Simulation summary

At the r2SCAN+rVV10 level, tricarbonyl(2,3-dimethylbutadiene)ruthenium adsorbed on a full inhibitor layer of bis(dimethylamino)dimethylsilane (bound by SiMe2(NMe2)2 + H* → SiC4H12N* + C2H7N; 2.1 per nm²) on a-SiO₂ (4.1 OH/nm²) (1.45 nm² supercell) (remark: not checked against measurements; one patch of a glass that a learned potential made; the slab has a lower form) shows an energy of molecular adsorption, with negative values meaning bound of -0.74 eV.